Computed values

Calculations on the Ni monovacancy on the Si termination of MnP-type NiSi(011) (ideal surface with the energetically preferred termination) with PBEsol + transition-state theory with r2SCAN vibrations (remark: the same calculation in r2SCAN missed its lab check on pure metals' adatoms; a lower path may exist; may not be converged with the cell's size) yield a log10 of the defect diffusivity perpendicular to [100] in cm²/s at 300 °C of -12.4, a base-10 logarithm of the surface mass-transport coefficient δD in cm³ s⁻¹ across [100] at 100 °C, stoichiometric material of -34.9, a base-10 logarithm of the surface mass-transport coefficient δD in cm³ s⁻¹ across [100] at 300 °C, stoichiometric material of -25.8 and a base-10 logarithm of the surface mass-transport coefficient δD in cm³ s⁻¹ across [100] at 400 °C, stoichiometric material of -23.3. With r2SCAN + transition-state theory with r2SCAN vibrations, we obtain for the surface vacancy on fcc Cu(210) (bulk-truncated surface) (remark: this method missed its lab check on pure metals' adatoms; this ideal face wouldn't be stable in equilibrium) a lg D_defect (D in cm²/s, 300 °C, along [001]) of -7.2. Calculations on a Ti vacancy (VTi) in Al2Ti (No. 65) (axes labelled so that a is shorter than b) with PBEsol + transition-state theory with r2SCAN vibrations (remark: the same calculation in r2SCAN missed its lab check on diffusion in compounds) yield a log10 of the defect diffusion coefficient along the a axis in cm²/s at 300 °C of -22.0. Calculations on an Al vacancy (VAl) in Al8Mo3 (No. 12) (lattice parameter β = 101 deg) with r2SCAN + transition-state theory with r2SCAN vibrations (remark: this method missed its lab check on diffusion in compounds) yield a base-10 logarithm of the b-axis defect diffusivity in cm²/s at 300 °C of -8.8.